First-principles data

Compound  Symmetry  System  Method  Result
SrMg2PAs  #107  -  GGA-PBEsol  calculated minimum vertical band gap 1.093 eV
YLiSTe  #166  -  HSE  calculated minimum vertical band gap 3.204 eV
Mg2HgZn5Te8  #156  -  HISS  calculated minimum vertical band gap 1.862 eV; hole effective mass (harmonic mean over directions) 0.315 m_0
LaGaSe2  P21  at 2 GPa  TASK  calculated minimum vertical band gap 1.296 eV
B2PSb  #160  +3% (11-20) biaxial strain  HSE  calculated minimum vertical band gap 1.812 eV
Ga4SnSb2S  #121  keeping the Ga4SnSb2Se lattice  TASK  calculated minimum vertical band gap 0.475 eV
Mg2CdZn2S5  #119  -  DD-RSH-CAM  calculated minimum vertical band gap 4.125 eV
Sn2ZrF8  #12  biaxially strained by +2.4% in the (001) plane, cell otherwise fixed  HSE  calculated minimum vertical band gap 5.322 eV